{"compound": "Cu1 Ni4 Ti1", "space_group": "F-43m, #216", "system": "neutral copper antisite on the nickel site, 24 atoms/cell", "method": "DFT-r2SCAN", "near-Fermi-level density of states (DOS, window half-width ≈ 0.4 eV) [states/eV per atom]": 0.669}